DFT results

Task: estimate the r2SCAN+rVV10 result for NpScK2S4 (P2/m).
Answer: other spins edge below the valence band top 2.23 eV and other spins edge above the conduction band bottom 0.23 eV